First-principles data

Task: estimate the DFT-r2SCAN result for P substituting for As in Cu3AsS4 in P-43m (1 in 4).
Answer: lattice constant a 5.233 Å, mean dopant–neighbour distance over the 4 closest atoms 2.109 Å and ΔV_atom/V_atom -1.317 %

Q: What does DFT-PBEsol give for the (100) face of TiVN in No. 129 (t_film = 7.5 Å)?
A: The WF is 3.5 eV.

Task: estimate the r2SCAN+D4+SOC result for the (100) face of Sr2Au2Al in No. 43 (t_film = 8.1 Å).
Answer: DOS near EF (about ±0.2 eV) 0.473 states/eV per atom

Task: estimate the vdW-DF-cx result for a Cr(Fe) center (next to 4 Al, 6 Fe and 4 Si) in Fe3AlSi2 in No. 123 (1 in every 12 substituted).
Answer: DOS near EF (about ±0.4 eV) 0.562 states/eV per atom, spin polarization near the Fermi level -8.63 %, net spin magnetic moment per cell 2.804 μ_B and maximum local spin moment 1.764 μ_B

Q: What does HISS give for the (110) surface of Ga2PBi in I-42d (6.2 Å film)?
A: The calculated Eg (direct) is 0.863 eV.

Q: What does r2SCAN+rVV10 give for a neutral Cs vacancy (7-fold site) in Cs2LiPO4 in Cmc21 (32-atom cell)?
A: The net spin magnetic moment per cell is 1 μ_B and the maximum local spin moment is 0.102 μ_B.

Task: estimate the r2SCAN+SOC result for a Mg(Ti) center in TiV3 in No. 225 (1 in every 8 substituted).
Answer: DOS near EF (about ±0.4 eV) 1.614 states/eV per atom

Task: estimate the r2SCAN+rVV10 result for a neutral Pt-on-Ni antisite (site 1 of 4) in MnFePt2Ni4 in Pmm2 (32-atom cell).
Answer: DOS near EF (about ±0.4 eV) 0.493 states/eV per atom, spin polarization near the Fermi level -33.60 %, net spin magnetic moment per cell 42.43 μ_B and maximum local spin moment 3.911 μ_B

Task: estimate the DFT-r2SCAN result for a 2D sheet of NbSn2S4Se2 in No. 12 (thickness 1 layer).
Answer: calculated band gap 0.0 eV

Q: What does DFT-PBEsol give for a P(O) center (site 1 of 9) in US2O9 in No. 2 (1 in every 18 substituted)?
A: The energy of substitution is 5.1 eV.

Task: estimate the r2SCANh+SOC result for MgHgZn2S4 in No. 8.
Answer: atomic volume 22 Å3/atom

Task: estimate the r2SCAN+SOC result for a Ta(Ti) center in Ti2RuAu in No. 123 (1 in every 16 substituted).
Answer: energy of substitution 0.6 eV

Task: estimate the TM result for a slab model of the (001) surface of trinickel phosphide (approx. thickness 10 Å, Cu instead of the outermost Ni).
Answer: DOS near EF (about ±0.2 eV) 0.461 states/eV per atom

Q: What does DFT-r2SCAN give for a neutral Vac(V) center in Au3VSe4 in No. 215 (32-site supercell)?
A: The average outward displacement of the defect's nearest neighbors is 0.575 Å and the maximum host-atom displacement is 0.779 Å.

Task: estimate the DFT-PBEsol result for Co11Pd3 in No. 156.
Answer: bulk modulus B 228 GPa

Q: What does DFT-HSE06 give for Ti3Fe2Al in No. 123?
A: The DOS near EF (about ±0.2 eV) is 0.329 states/eV per atom.

Q: What does DFT-r2SCAN give for Hf2TiSnZn2N2 in No. 38?
A: The atomic volume is 15 Å3/atom.

Task: estimate the DFT-HSE06 result for the (001) surface of Au2Ag8In in C2/m (6.2 Å film).
Answer: WF 4.3 eV

Q: What does DFT-r2SCAN give for a neutral B(i) center in Ca3YAl8 in No. 156 (36-site supercell)?
A: The maximum host-atom displacement is 0.749 Å.

Task: estimate the DFT-r2SCAN result for a neutral V(Gd) center in CsGdS2 in No. 166 (28-site supercell).
Answer: net spin magnetic moment per cell 44.97 μ_B and maximum local spin moment 6.992 μ_B

Task: estimate the DFT-HSE06 result for Cu substituting for Zn in Mg3ZnO4 in C2/c (1 in 4) (remark: doubtful).
Answer: calculated width of the largest electronic gap close to EF 2.978 eV

Task: estimate the BEEF-vdW result for the (110) face of IrNi4Zn5 in No. 123 (t_film = 4.1 Å) (remark: doubtful).
Answer: DOS near EF (about ±0.2 eV) 0.590 states/eV per atom

Q: What does DFT (LDA) give for Li6S2Se in I4/mmm?
A: The calculated band gap is 3.0 eV.

Q: What does Stillinger-Weber (force field) give for Cd2Hg4Se5S in No. 1?
A: The Hill-averaged shear modulus GH is 23.44 GPa, the Hill Young's modulus EH is 61.49 GPa, the maximum zone-centre vibrational frequency of the computational cell is 334.8 1/cm, the alloy formation enthalpy from the Cc parent compounds CdHg2Se3 and CdHg2S3 is 1.381 meV atom⁻¹, the ν_VRH is 0.312 and the longitudinal acoustic velocity (polycrystalline average) is 3.419 km/s.

Q: What does LAK give for Rh2SnPb3 in No. 42 (remark: doubtful: it includes the strain energy of another functional's geometry)?
A: The alloy formation enthalpy from the I4/mcm parent compounds RhSn2 and RhPb2 is 18.25 meV atom⁻¹.

Task: estimate the rVV10 result for HfSbTe4 in No. 12 (remark: without LO-TO splitting).
Answer: top zone-centre optical mode 159 1/cm

Task: estimate the DFT-r2SCAN result for a neutral V(Au) center (site 1 of 7) in Au12CuIn3 in No. 38 (32-site supercell).
Answer: average outward displacement of the defect's nearest neighbors -0.056 Å and maximum host-atom displacement 0.159 Å

Task: estimate the DFT-r2SCAN result for NpOS in No. 129.
Answer: maximum local spin moment 3.154 μ_B

Q: What does BEEF-vdW give for a neutral Cu(Mg) center in Mg2Pd3Cu3 in No. 47 (32-site supercell, all Δμ = 0 relative to the elemental phases) (remark: doubtful: it includes the strain energy of another functional's geometry)?
A: The ΔEf is 1.0 eV.

Task: estimate the DFT-HSE06 result for the (100) face of PdPtGe in No. 129 (t_film = 9.6 Å) (remark: doubtful).
Answer: DOS near EF (about ±0.2 eV) 0.264 states/eV per atom

Q: What does DFT (LDA) give for the (11-20) face of cobalt monoxide in No. 186 (t_film = 8.6 Å) (remark: not the ground state)?
A: The maximum local spin moment is 1.462 μ_B.

Q: What does DFT-r2SCAN give for the (10-10) face of Cd5ZnTe6 in No. 157 (t_film = 6.8 Å)?
A: The electron affinity is 3.4 eV.